Simulation summary

With r2SCAN ΔSCF on r2SCAN+rVV10 geometries, we obtain for a surface Hf atom (bonded to 5 O and N, and to F of the adsorbate; 1.1 Å below the adsorbate-free surface's top heavy atom; Hf-O 2.08 to 2.32 Å, Hf-N 2.23 Å, Hf-adsorbate F 1.97 Å) beside reacted ClF3 (split into ClF (with no bond to the surface) and 2 × F (on Hf)) on aminated (001) surface of monoclinic HfO2 with 3.8 bridging NH2 and 3.8 bridging OH groups per nm² (areal coverage of 0.95 per square nanometer) (remark: its lab check passed, but had no case like this; the surface is metastable, as it has a lower form; its calibration, in a metal, may not carry over; other products may be lower; less sure for a transition metal in a compound) a Hf 4f7/2 binding energy (referenced to the vacuum level of the adsorbate-free surface, calibrated to one measured line) of 21.10 eV.